At the r²SCAN level, Ta5Mn in Cmmm (-4.5% biaxial strain in the (001) plane, other dimensions held) shows an electronic density of states near the Fermi level (within about 0.2 eV) of 0.863 states/eV per atom, an elastic strain energy of 112.3 meV per atom and a half-trace of the in-plane stress tensor (compression negative) of -26.21 GPa.

According to SOGGA, Lu$_2$BiO$_2$ in No. 139 has an electronic density of states near the Fermi level (within about 0.2 eV) of 0.110 states/eV per atom.

According to LDA (VWN), Ta$_3$MnFe$_2$ in No. 123 (remark: doubtful) has an electronic density of states near the Fermi level (within about 0.2 eV) of 0.679 states/eV per atom and a largest atomic spin magnetic moment of 0.942 μB.

At the rMS-RPBEl level, Ta$_2$Nb$_2$VC$_5$ in No. 160 (+1.5% biaxial strain parallel to (0001), zero out-of-plane strain) shows an electronic density of states near the Fermi level (within about 0.2 eV) of 0.381 states/eV per atom.